DFT (PBEsol) run on rhombohedral Cs₃B₇O₁₂ in R3m finished: magnetic moment = 0.00 μB per atom
r²SCAN+U run on KFePtO4 in P-1 finished: magnetic moment = 0.00 μB per atom